DFT results

HfTiZr2O8 (I-42m), neutral Hf-on-Zr antisite, 48-atom cell by DFT-r2SCAN -> calculated largest spacing between adjacent energy levels near the Fermi level 3.902 eV, calculated energy gap between occupied and unoccupied states 3.902 eV